Computed values

RPBE on rescaled r2SCAN geometries predicts that an unsupported (110) film with a thickness of 2.32 nm, made of iridium [Fm-3m] (17-layer slab at 300 K, current in the [1-10] direction) (remark: not checked against measurements) has a ballistic conductance per unit width G/W of 46.4 G₀/nm, a ballistic Landauer conductance per cross-sectional area G/A of 1.54 ×10¹⁵ S/m², a ballistic conductance per unit area normalised by its bulk value of 0.772 and a bulk-normalized conductivity (CRTA, same τ as bulk) of 0.585. DFT-r2SCAN predicts that an unsupported (111) film with a thickness of 1.15 nm, made of aluminum [Fm-3m] (5 atomic layers thick, top surface covered by an ordered fluorine overlayer at 7.3 atoms nm⁻², T = 300 K, current ∥ [10-1]) (remark: not checked against measurements) has a ballistic conductance per width G/W at -0.2 eV relative to the Fermi level of 13.5 G₀/nm, a ballistic conductance per width G/W at -0.1 eV relative to the Fermi level of 14.4 G₀/nm, a ballistic conductance per width G/W at +0.1 eV relative to the Fermi level of 15.9 G₀/nm and a ballistic conductance per width G/W at +0.2 eV relative to the Fermi level of 16.0 G₀/nm. DFT-r2SCAN predicts that an unsupported (001) film with a thickness of 2.98 nm, made of titanium disilicide [Fddd] (14-atomic-layer slab, current in the [1-10] direction at 300 K, axes chosen so that a < b < c) (remark: not checked against measurements) has a ballistic conductance per width G/W at -0.2 eV relative to the Fermi level of 20.9 G₀/nm, a ballistic conductance per width G/W at -0.1 eV relative to the Fermi level of 19.6 G₀/nm, a ballistic conductance per width G/W at +0.1 eV relative to the Fermi level of 18.2 G₀/nm and a ballistic conductance per width G/W at +0.2 eV relative to the Fermi level of 19.4 G₀/nm. DFT-r2SCAN predicts that an unsupported (100) film with a thickness of 0.66 nm, made of cobalt monosilicide [P213] (12 at. layers, each face Co/Si-term. and cut 0.87 Å above next Co/Si layer, ordered H(ads) on top face, 5.2 at./nm², T = 300 K, I ∥ lower-conductance in-plane <100>) (remark: not checked against measurements; magnetic here, unlike the bulk, perhaps spuriously) has a ballistic conductance per width G/W at -0.2 eV relative to the Fermi level of 2.61 G₀/nm, a ballistic conductance per width G/W at -0.1 eV relative to the Fermi level of 2.45 G₀/nm, a ballistic conductance per width G/W at +0.1 eV relative to the Fermi level of 1.72 G₀/nm and a ballistic conductance per width G/W at +0.2 eV relative to the Fermi level of 2.01 G₀/nm. PBEsol on rescaled r2SCAN geometries gives an unsupported (110) film with a thickness of 0.76 nm, made of nickel disilicide [Fm-3m] (4-layer slab at 300 K, current in the [1-10] direction) (remark: not checked against measurements) a ballistic conductance per width G/W at -0.2 eV relative to the Fermi level of 3.93 G₀/nm, a ballistic conductance per width G/W at -0.1 eV relative to the Fermi level of 4.28 G₀/nm, a ballistic conductance per width G/W at +0.1 eV relative to the Fermi level of 5.26 G₀/nm and a ballistic conductance per width G/W at +0.2 eV relative to the Fermi level of 5.44 G₀/nm. PBEsol on rescaled r2SCAN geometries predicts that an unsupported (001) film with a thickness of 0.59 nm, made of tantalum arsenide [I41md] (4 atomic planes, different top and bottom terminations (top: Ta), 300 K, current flow in the better-conducting in-plane ⟨100⟩ direction) (remark: not checked against measurements) has a ballistic conductance per width G/W at -0.2 eV relative to the Fermi level of 6.49 G₀/nm, a ballistic conductance per width G/W at -0.1 eV relative to the Fermi level of 5.77 G₀/nm, a ballistic conductance per width G/W at +0.1 eV relative to the Fermi level of 4.90 G₀/nm and a ballistic conductance per width G/W at +0.2 eV relative to the Fermi level of 5.98 G₀/nm. PBEsol on rescaled r2SCAN geometries predicts that a free-standing 2.96 nm thick (110) film of IrAl [Pm-3m] (14 atomic layers, 300 K, current along [001]) (remark: not checked against measurements) has a ballistic conductance per width G/W at -0.2 eV relative to the Fermi level of 17.7 G₀/nm, a ballistic conductance per width G/W at -0.1 eV relative to the Fermi level of 16.7 G₀/nm, a ballistic conductance per width G/W at +0.1 eV relative to the Fermi level of 15.9 G₀/nm and a ballistic conductance per width G/W at +0.2 eV relative to the Fermi level of 17.1 G₀/nm. DFT-r2SCAN predicts that a free-standing 0.99 nm thick (110) film of CuAl2 [I4/mcm] (9 atomic layers, both faces Al-terminated and cut 1.35 Å above the next Al layer, with 4.9 F atoms/nm² adsorbed in an ordered layer on the top face, 300 K, current along [1-1-1]) (remark: not checked against measurements) has a ballistic conductance per unit width G/W of 7.57 G₀/nm, a ballistic Landauer conductance per cross-sectional area G/A of 0.593 ×10¹⁵ S/m², a ballistic conductance per unit area normalised by its bulk value of 0.621, a bulk-normalized conductivity (CRTA, same τ as bulk) of 0.415 and a ballistic conductance normalised by that of the bare film for the same transport direction of 0.634. DFT-r2SCAN gives a free-standing 0.93 nm thick (100) film of Mo3Al [Pm-3n] (7 atomic layers, both faces Al/Mo-terminated, 300 K, current along the less conductive in-plane <100> axis) (remark: not checked against measurements) a ballistic conductance per unit width G/W of 7.70 G₀/nm, a ballistic Landauer conductance per cross-sectional area G/A of 0.643 ×10¹⁵ S/m², a ballistic conductance per unit area normalised by its bulk value of 1.12 and a bulk-normalized conductivity (CRTA, same τ as bulk) of 0.964. PBEsol on rescaled r2SCAN geometries gives an unsupported (010) film with a thickness of 1.17 nm, made of nickel monosilicide [Pnma] (7 atomic layers thick, top surface covered by an ordered fluorine overlayer at 3.5 atoms nm⁻², T = 300 K, current ∥ [001]) (remark: not checked against measurements) a ballistic conductance per unit width G/W of 6.25 G₀/nm, a ballistic Landauer conductance per cross-sectional area G/A of 0.415 ×10¹⁵ S/m², a ballistic conductance per unit area normalised by its bulk value of 0.812, a bulk-normalized conductivity (CRTA, same τ as bulk) of 0.479 and a ballistic conductance normalised by that of the bare film for the same transport direction of 0.909. RPBE on rescaled r2SCAN geometries gives an unsupported (111) film with a thickness of 3 nm, made of molybdenum [Im-3m] (33-layer slab at 300 K, current in the [10-1] direction) (remark: not checked against measurements) a ballistic conductance per width G/W at -0.2 eV relative to the Fermi level of 21.5 G₀/nm, a ballistic conductance per width G/W at -0.1 eV relative to the Fermi level of 19.5 G₀/nm, a ballistic conductance per width G/W at +0.1 eV relative to the Fermi level of 19.1 G₀/nm and a ballistic conductance per width G/W at +0.2 eV relative to the Fermi level of 21.4 G₀/nm. RPBE on rescaled r2SCAN geometries gives an unsupported (100) film with a thickness of 0.75 nm, made of ruthenium aluminide [Pm-3m] (5 atomic layers thick, Al-terminated top and bottom, current in the [011] direction at 300 K) (remark: not checked against measurements) a ballistic conductance per width G/W at -0.2 eV relative to the Fermi level of 5.92 G₀/nm, a ballistic conductance per width G/W at -0.1 eV relative to the Fermi level of 5.08 G₀/nm, a ballistic conductance per width G/W at +0.1 eV relative to the Fermi level of 4.24 G₀/nm and a ballistic conductance per width G/W at +0.2 eV relative to the Fermi level of 3.96 G₀/nm. DFT-r2SCAN gives an unsupported (111) film with a thickness of 0.61 nm, made of cobalt disilicide [Fm-3m] (6 atomic layers thick, terminated on each side by Si 0.77 Å above the next Co plane before relaxation, ordered top-side F adsorption at 8.2×10¹⁴ atoms/cm², [10-1] transport at 300 K) (remark: not checked against measurements) a ballistic conductance per unit width G/W of 4.16 G₀/nm, a ballistic Landauer conductance per cross-sectional area G/A of 0.526 ×10¹⁵ S/m², a ballistic conductance per unit area normalised by its bulk value of 0.658, a bulk-normalized conductivity (CRTA, same τ as bulk) of 0.634 and a ballistic conductance normalised by that of the bare film for the same transport direction of 0.495. DFT-r2SCAN gives an unsupported (100) film with a thickness of 1.84 nm, made of scandium trialuminide [Pm-3m] (9 atomic layers thick, Al-terminated top and bottom, current in the [010] direction at 300 K) (remark: not checked against measurements) a ballistic conductance per width G/W at -0.2 eV relative to the Fermi level of 13.5 G₀/nm, a ballistic conductance per width G/W at -0.1 eV relative to the Fermi level of 12.5 G₀/nm, a ballistic conductance per width G/W at +0.1 eV relative to the Fermi level of 10.9 G₀/nm and a ballistic conductance per width G/W at +0.2 eV relative to the Fermi level of 10.9 G₀/nm. PBEsol on rescaled r2SCAN geometries predicts that a free-standing 1.14 nm thick (110) film of WSi2 [I4/mmm] (5 atomic layers, 300 K, current along [1-10]) (remark: not checked against measurements) has a ballistic conductance per unit width G/W of 6.94 G₀/nm, a ballistic Landauer conductance per cross-sectional area G/A of 0.474 ×10¹⁵ S/m², a ballistic conductance per unit area normalised by its bulk value of 3.45 and a bulk-normalized conductivity (CRTA, same τ as bulk) of 1.95. DFT-r2SCAN gives a free-standing 2.35 nm thick (110) film of Nb [Im-3m] (10 atomic layers, 300 K, current along [001]) (remark: not checked against measurements) a ballistic conductance per unit width G/W of 52.1 G₀/nm, a ballistic Landauer conductance per cross-sectional area G/A of 1.72 ×10¹⁵ S/m², a ballistic conductance per unit area normalised by its bulk value of 0.901 and a bulk-normalized conductivity (CRTA, same τ as bulk) of 0.821. PBEsol on rescaled r2SCAN geometries predicts that an unsupported (111) film with a thickness of 1.83 nm, made of titanium nitride [Fm-3m] (15 atomic layers thick, Ti-terminated top and bottom, current in the [10-1] direction at 300 K) (remark: not checked against measurements) has a ballistic conductance per width G/W at -0.2 eV relative to the Fermi level of 15.6 G₀/nm, a ballistic conductance per width G/W at -0.1 eV relative to the Fermi level of 15.1 G₀/nm, a ballistic conductance per width G/W at +0.1 eV relative to the Fermi level of 16.3 G₀/nm and a ballistic conductance per width G/W at +0.2 eV relative to the Fermi level of 16.6 G₀/nm. DFT-PBEsol predicts that a free-standing 4.98 nm thick (111) film of Pt [Fm-3m] (22 atomic layers, 300 K, current along [1-21]) (remark: not checked against measurements) has a ballistic conductance per unit width G/W of 115 G₀/nm, a ballistic Landauer conductance per cross-sectional area G/A of 1.80 ×10¹⁵ S/m², a ballistic conductance per unit area normalised by its bulk value of 0.831 and a bulk-normalized conductivity (CRTA, same τ as bulk) of 0.721. PBEsol + non-self-consistent spin-orbit coupling on rescaled r2SCAN geometries gives an unsupported (10-10) film with a thickness of 0.84 nm, made of molybdenum phosphide [P-6m2] (6-atomic-layer slab with inequivalent surfaces, ordered F overlayer adsorbed on the P-terminated top at a coverage of 9.7 atoms nm⁻², current in the [1-210] direction at 300 K) (remark: not checked against measurements) a ballistic conductance per width G/W at -0.2 eV relative to the Fermi level of 6.77 G₀/nm, a ballistic conductance per width G/W at -0.1 eV relative to the Fermi level of 6.97 G₀/nm, a ballistic conductance per width G/W at +0.1 eV relative to the Fermi level of 7.90 G₀/nm and a ballistic conductance per width G/W at +0.2 eV relative to the Fermi level of 6.97 G₀/nm. DFT-r2SCAN gives an unsupported (110) film with a thickness of 2.95 nm, made of rhodium aluminide [Pm-3m] (14-layer slab at 300 K, current in the [001] direction) (remark: not checked against measurements) a ballistic conductance per unit width G/W of 18.7 G₀/nm, a ballistic Landauer conductance per cross-sectional area G/A of 0.490 ×10¹⁵ S/m², a ballistic conductance per unit area normalised by its bulk value of 1.05 and a bulk-normalized conductivity (CRTA, same τ as bulk) of 0.901. RPBE on rescaled r2SCAN geometries gives an unsupported (001) film with a thickness of 0.62 nm, made of Ru2Si [Pnma] (10 atomic layers thick, terminated on each side by Si 0.24 Å above the next Ru plane before relaxation, current in the [100] direction at 300 K) (remark: not checked against measurements) a ballistic conductance per unit width G/W of 4.99 G₀/nm, a ballistic Landauer conductance per cross-sectional area G/A of 0.621 ×10¹⁵ S/m², a ballistic conductance per unit area normalised by its bulk value of 1.24 and a bulk-normalized conductivity (CRTA, same τ as bulk) of 1.56. DFT-r2SCAN gives an unsupported (10-10) film with a thickness of 1.88 nm, made of ruthenium [P63/mmc] (16 atomic layers, both surfaces Ru-terminated and cleaved 0.78 Å above the next layer, T = 300 K, transport along [1-210]) (remark: not checked against measurements; magnetic here, unlike the bulk, perhaps spuriously; functionals differ widely on its moments) a ballistic conductance per unit width G/W of 31.1 G₀/nm, a ballistic Landauer conductance per cross-sectional area G/A of 1.28 ×10¹⁵ S/m², a ballistic conductance per unit area normalised by its bulk value of 0.881, a bulk-normalized conductivity (CRTA, same τ as bulk) of 0.712 and a G↑/(G↑ + G↓) in the ballistic limit (↑ = majority spin) of 51 %. DFT-r2SCAN predicts that an unsupported (100) film with a thickness of 0.76 nm, made of rhodium [Fm-3m] (4 atomic layers thick, top surface covered by an ordered chlorine overlayer at 6.9 atoms nm⁻², T = 300 K, current ∥ [011]) (remark: not checked against measurements) has a ballistic conductance per width G/W at -0.2 eV relative to the Fermi level of 16.3 G₀/nm, a ballistic conductance per width G/W at -0.1 eV relative to the Fermi level of 14.8 G₀/nm, a ballistic conductance per width G/W at +0.1 eV relative to the Fermi level of 12.2 G₀/nm and a ballistic conductance per width G/W at +0.2 eV relative to the Fermi level of 10.8 G₀/nm. RPBE on rescaled r2SCAN geometries gives an unsupported (010) film with a thickness of 0.73 nm, made of titanium monosilicide [Pnma] (4-layer slab at 300 K, current in the [100] direction) (remark: not checked against measurements; very sensitive to the Fermi level) a ballistic conductance per width G/W at -0.2 eV relative to the Fermi level of 3.73 G₀/nm, a ballistic conductance per width G/W at -0.1 eV relative to the Fermi level of 3.29 G₀/nm, a ballistic conductance per width G/W at +0.1 eV relative to the Fermi level of 2.83 G₀/nm and a ballistic conductance per width G/W at +0.2 eV relative to the Fermi level of 3.06 G₀/nm. RPBE on rescaled r2SCAN geometries predicts that an unsupported (110) film with a thickness of 1.72 nm, made of PtAl [P213] (atomic layers: 30, termination: Al on Al/Pt (both surfaces), as-cut outer layer spacing: 0.65 Å, temperature: 300 K, current direction: [001]) (remark: not checked against measurements) has a ballistic conductance per width G/W at -0.2 eV relative to the Fermi level of 7.03 G₀/nm, a ballistic conductance per width G/W at -0.1 eV relative to the Fermi level of 7.17 G₀/nm, a ballistic conductance per width G/W at +0.1 eV relative to the Fermi level of 7.22 G₀/nm and a ballistic conductance per width G/W at +0.2 eV relative to the Fermi level of 6.12 G₀/nm. PBEsol on rescaled r2SCAN geometries predicts that an unsupported (111) film with a thickness of 4.95 nm, made of copper [Fm-3m] (24-layer slab at 300 K, current in the [10-1] direction) (remark: not checked against measurements) has a ballistic conductance per width G/W at -0.2 eV relative to the Fermi level of 73.2 G₀/nm, a ballistic conductance per width G/W at -0.1 eV relative to the Fermi level of 73.6 G₀/nm, a ballistic conductance per width G/W at +0.1 eV relative to the Fermi level of 74.6 G₀/nm and a ballistic conductance per width G/W at +0.2 eV relative to the Fermi level of 74.6 G₀/nm. DFT-r2SCAN gives an unsupported (010) film with a thickness of 0.18 nm, made of platinum silicide [Pnma] (1 atom thick, at 300 K, current in the [100] direction) (remark: not checked against measurements; as cut, the layer is separate chains rather than a bonded sheet; partly reconstructed from the ideal cut; very sensitive to the Fermi level) a ballistic conductance per unit width G/W of 0.370 G₀/nm, a ballistic Landauer conductance per cross-sectional area G/A of 0.159 ×10¹⁵ S/m², a ballistic conductance per unit area normalised by its bulk value of 0.347 and a bulk-normalized conductivity (CRTA, same τ as bulk) of 0.107. RPBE on rescaled r2SCAN geometries gives an unsupported (110) film with a thickness of 0.67 nm, made of tungsten [Im-3m] (3 atomic layers thick, top surface covered by an ordered nitrogen overlayer at 7 atoms nm⁻², T = 300 K, current ∥ [1-1-1]) (remark: not checked against measurements) a ballistic conductance per width G/W at -0.2 eV relative to the Fermi level of 7.92 G₀/nm, a ballistic conductance per width G/W at -0.1 eV relative to the Fermi level of 8.21 G₀/nm, a ballistic conductance per width G/W at +0.1 eV relative to the Fermi level of 6.95 G₀/nm and a ballistic conductance per width G/W at +0.2 eV relative to the Fermi level of 6.51 G₀/nm. RPBE on rescaled r2SCAN geometries predicts that an unsupported (110) film with a thickness of 1.74 nm, made of silver [Fm-3m] (12-layer slab at 300 K, current in the [001] direction) (remark: not checked against measurements) has a ballistic conductance per width G/W at -0.2 eV relative to the Fermi level of 15.8 G₀/nm, a ballistic conductance per width G/W at -0.1 eV relative to the Fermi level of 16.3 G₀/nm, a ballistic conductance per width G/W at +0.1 eV relative to the Fermi level of 16.8 G₀/nm and a ballistic conductance per width G/W at +0.2 eV relative to the Fermi level of 16.8 G₀/nm. PBEsol on rescaled r2SCAN geometries gives an unsupported (101) film with a thickness of 0.59 nm, made of molybdenum disilicide [I4/mmm] (6 atomic layers thick, terminated on each side by Si 0.99 Å above the next Mo plane before relaxation, ordered top-side H adsorption at 7.4×10¹⁴ atoms/cm², [1-1-1] transport at 300 K) (remark: not checked against measurements) a ballistic conductance per unit width G/W of 2.92 G₀/nm, a ballistic Landauer conductance per cross-sectional area G/A of 0.383 ×10¹⁵ S/m², a ballistic conductance per unit area normalised by its bulk value of 2.46, a bulk-normalized conductivity (CRTA, same τ as bulk) of 1.26 and a ballistic conductance normalised by that of the bare film for the same transport direction of 0.646. RPBE on rescaled r2SCAN geometries predicts that a free-standing 0.74 nm thick (111) film of NiAl [Pm-3m] (9 atomic layers, both faces Al-terminated, with 7.1 Cl atoms/nm² adsorbed in an ordered layer on the top face, 300 K, current along [10-1]) (remark: not checked against measurements) has a ballistic conductance per unit width G/W of 8.62 G₀/nm, a ballistic Landauer conductance per cross-sectional area G/A of 0.882 ×10¹⁵ S/m², a ballistic conductance per unit area normalised by its bulk value of 0.884, a bulk-normalized conductivity (CRTA, same τ as bulk) of 0.789 and a ballistic conductance normalised by that of the bare film for the same transport direction of 0.866. PBEsol on rescaled r2SCAN geometries gives an unsupported (110) film with a thickness of 0.7 nm, made of tantalum [Im-3m] (3-layer slab at 300 K, current in the [001] direction) (remark: not checked against measurements) a ballistic conductance per width G/W at -0.2 eV relative to the Fermi level of 15.8 G₀/nm, a ballistic conductance per width G/W at -0.1 eV relative to the Fermi level of 16.4 G₀/nm, a ballistic conductance per width G/W at +0.1 eV relative to the Fermi level of 16.7 G₀/nm and a ballistic conductance per width G/W at +0.2 eV relative to the Fermi level of 15.5 G₀/nm.